DFT results

c-Si, complex of substitutional Te and substitutional B, charge +1, atom: Te with 1 B at 2.40 Å and 3 Si at 2.63 Å, part of the defect
functional: r2SCAN ΔSCF
remark: such values missed their lab check, which had only other elements; one k-point can split like atoms by about 0.3 eV
ΔEB(Te 3d) relative to Te_Si (q = +2): -0.32 eV
initial-state term of ΔEB(Te 3d) (reference: Te on the Si site, defect charge +2): -0.32 eV
final-state contribution to the Te 3d core-level shift relative to Te on the Si site in charge state +2: 0.00 eV